DFT results

Formula & Symmetry & System & Theory & Remark & Result \\
\hline
zirconium niobium aluminum carbide ZrNbAlC & P-3m1 & - & r2SCAN & - & a-axis lattice constant 3.217 Å; length of lattice vector c 14.23 Å; ρ$_{calc}$ 5.813 g/cc; mean NN distance 2.403 Å; minimum nearest-neighbour distance 2.207 Å \\
Ti-Mo-Au compound Ti$_2$MoAu & Fm-3m & - & r2SCAN & - & a-axis lattice constant 6.349 Å \\
Zr3Ir4 & R-3 & Au substituting for Ir (14-fold site), 1 in 16 & r2SCAN & - & a-axis lattice constant 12.33 Å; length of lattice vector c 5.586 Å; average distance from the dopant site to its 14 nearest neighbors 3.018 Å; volume change per atom 0.656 % \\
magnesium cadmium telluride MgCd$_7$Te$_8$ & Cm & Cl on the Te site (site 3 of 8), 1 in 24 & r2SCAN & - & a-axis lattice constant 8.028 Å; cell length b 4.634 Å; length of lattice vector c 30.30 Å; average distance from the dopant site to its 4 nearest neighbors 2.837 Å; volume change per atom 0.066 % \\
LaCo$_2$SiP & I4mm & Se on the P site, 1 in 5 & PBEsol & - & a-axis lattice constant 3.947 Å; length of lattice vector c 9.869 Å; average distance from the dopant site to its 4 nearest neighbors 2.354 Å; volume change per atom 1.236 % \\
Mg-La-Ag compound MgLaAg$_2$ & P6$_3$/mmc & Au on the Ag site, 1 in 16 & r2SCAN & - & a-axis lattice constant 4.849 Å; length of lattice vector c 9.421 Å; average distance from the dopant site to its 11 nearest neighbors 3.100 Å; volume change per atom -0.168 % \\
NbRhPt3 & - & (001) film, about 8 Å thick ({110} on the underlying tetragonal axes) & PBEsol & - & a-axis lattice constant 3.897 Å; cell length b 19.90 Å; mean NN distance 2.636 Å; distance between the outermost atomic planes 5.712 Å \\
magnesium zirconium antimonide MgZrSb & I4/mmm & - & r2SCAN & - & a-axis lattice constant 4.364 Å; length of lattice vector c 14.81 Å; ρ$_{calc}$ 5.588 g/cc; mean NN distance 2.945 Å; minimum nearest-neighbour distance 2.891 Å \\
strontium iridium silicide SrIrSi & P4/nmm & - & r2SCAN & - & a-axis lattice constant 4.093 Å; length of lattice vector c 8.853 Å; ρ$_{calc}$ 6.896 g/cc; mean NN distance 2.673 Å; minimum nearest-neighbour distance 2.388 Å \\
TaReS4 & P-1 & - & r2SCAN+D3(BJ) & - & a-axis lattice constant 6.393 Å; cell length b 6.552 Å; length of lattice vector c 6.592 Å \\
magnesium antimonide Mg$_7$Sb & Fm-3m & Mn on the Mg site (next to 12 Mg), 1 in 28 & r2SCAN & - & a-axis lattice constant 8.927 Å; average distance from the dopant site to its 12 nearest neighbors 3.096 Å; volume change per atom -1.179 % \\
ruthenium tungsten oxide RuWO$_5$ & Amm2 & Se on the O site (next to 2 Ru and 1 W), 1 in 20 & r2SCAN & doubtful: the cells may differ in a second way, such as a distortion that only some of them made, so their differences needn't come from the stated change & a-axis lattice constant 3.692 Å; cell length b 4.168 Å; length of lattice vector c 12.26 Å; average distance from the dopant site to its 3 nearest neighbors 2.437 Å; volume change per atom 4.910 % \\
Mg-Rh-Au compound Mg$_8$Rh$_2$Au & P-1 & - & r2SCAN & - & a-axis lattice constant 4.436 Å; cell length b 6.697 Å; length of lattice vector c 7.570 Å \\
Ca-Ni-Zn compound Ca$_3$Ni$_7$Zn$_2$ & C2/m & - & r2SCAN & - & a-axis lattice constant 8.785 Å; cell length b 5.071 Å; length of lattice vector c 8.473 Å \\
rock-salt InAs & Fm-3m & Si substituting for As, 6.25% Si & r2SCAN & - & a-axis lattice constant 5.682 Å; volume change per atom 0.005 % \\
Al$_3$BNP$_3$ & Cm & S on the N site, 16.7% S & r2SCAN & - & a-axis lattice constant 11.74 Å; cell length b 3.546 Å; length of lattice vector c 6.228 Å; ⟨d$_{NN}$⟩ at the dopant site 2.076 Å; volume change per atom 2.372 % \\
Ca-Mg-Pd-Ga compound CaMgPd$_2$Ga$_2$ & P-3m1 & - & r2SCAN & - & a-axis lattice constant 4.377 Å; length of lattice vector c 6.877 Å \\
Co4InO8 & F-43m & Ir substituting for Co, 1 in 8 & r2SCAN & - & a-axis lattice constant 8.231 Å; average distance from the dopant site to its 6 nearest neighbors 2.007 Å; volume change per atom 3.040 % \\
indium gallium arsenide In$_5$Ga$_2$As$_7$ & R3m & - & r2SCAN & - & a-axis lattice constant 4.235 Å; length of lattice vector c 72.67 Å \\
molybdenum gallium carbide Mo$_2$GaC & - & slab model of the (10-10) surface, about 8 Å thick & PBEsol & - & a-axis lattice constant 3.034 Å; cell length b 13.06 Å; mean NN distance 2.208 Å; distance between the outermost atomic planes 6.597 Å \\
barium gold aluminum silicide Ba$_2$Au$_2$Al$_6$Si$_3$ & I4mm & - & r2SCAN & - & a-axis lattice constant 4.415 Å; length of lattice vector c 27.70 Å \\
β-bismuth orthotantalate & - & Zn on the Bi site (site 2 of 2), 1 in 4 & PBEsol & - & a-axis lattice constant 5.453 Å; cell length b 7.676 Å; length of lattice vector c 7.705 Å; average distance from the dopant site to its 7 nearest neighbors 2.462 Å; volume change per atom -1.910 % \\
Pb$_7$S$_3$Se$_4$ & C2/m & - & r2SCAN & - & a-axis lattice constant 18.77 Å; cell length b 4.308 Å; length of lattice vector c 10.55 Å \\
Co-Ni-Cu compound Co$_3$Ni$_2$Cu$_3$ & R3m & - & r2SCAN & - & a-axis lattice constant 2.477 Å; length of lattice vector c 49.44 Å \\
niobium subcarbide & P-3m1 & Ag on the Nb site, 1 in 18 & r2SCAN & - & a-axis lattice constant 3.135 Å; length of lattice vector c 4.974 Å; average distance from the dopant site to its 3 nearest neighbors 2.415 Å; volume change per atom 0.026 % \\
V5Se4 & I4/m & Si substituting for V (12-fold site), 20% Si & r2SCAN & - & a-axis lattice constant 9.824 Å; length of lattice vector c 3.237 Å; average distance from the dopant site to its 12 nearest neighbors 2.616 Å; volume change per atom 8.959 % \\
Ta-Nb-Ru-Co compound Ta$_2$NbRu$_4$Co$_5$ & Pm & - & r2SCAN & - & a-axis lattice constant 5.283 Å; cell length b 3.728 Å; length of lattice vector c 8.352 Å \\
Cs2Li2ZrSe4 & C222 & As substituting for Se, 1 in 16 & HSE06 & - & a-axis lattice constant 6.400 Å; cell length b 14.43 Å; length of lattice vector c 6.381 Å; average distance from the dopant site to its 3 nearest neighbors 2.696 Å; volume change per atom 0.229 % \\
Ti-Co-Ni-Al compound TiCoNi$_2$Al$_4$ & P4/mmm & Mg on the Ti site, 1 in 4 & r2SCAN & - & a-axis lattice constant 3.952 Å; length of lattice vector c 6.563 Å; average distance from the dopant site to its 12 nearest neighbors 2.734 Å; volume change per atom 0.616 % \\
Sc-Au-Al compound Sc$_2$AuAl$_3$ & R-3m & Pd on the Au site, 1 in 8 & r2SCAN & - & a-axis lattice constant 5.367 Å; length of lattice vector c 12.86 Å; average distance from the dopant site to its 6 nearest neighbors 2.606 Å; volume change per atom -0.285 % \\
Sc5GaN6 & C2/m & Zr substituting for Sc (site 2 of 3), 1 in 15 & r2SCAN & - & a-axis lattice constant 5.480 Å; cell length b 9.501 Å; length of lattice vector c 5.478 Å; average distance from the dopant site to its 6 nearest neighbors 2.226 Å; volume change per atom 0.282 % \\
calcium indium titanium oxide CaIn$_2$TiO$_6$ & R3 & - & r2SCAN & - & a-axis lattice constant 5.449 Å; length of lattice vector c 14.53 Å \\